DFT results

1. single copper adatom on copper (100) with chromium on a quarter of the top-layer lattice sites: PBEsol (remark: the added element's arrangement is assumed) distance to the nearest Cu atom (at the easiest hop's saddle) 2.26 Å, height above the clean surface's outermost atom (at the easiest hop's saddle) 1.77 Å, Bader charge (at the easiest hop's saddle) -0.11 e, magnitude of its Hirshfeld spin moment (at the easiest hop's saddle) 0.12 μB